Calculated properties

In2Ga3AlAs6 (P-4m2), cadmium-for-gallium substitution (CdGa) (site 2 of 2), 1-in-6 replacement by MACE-MPA-0 (machine-learned potential) => substitution energy E_sub 0.51 eV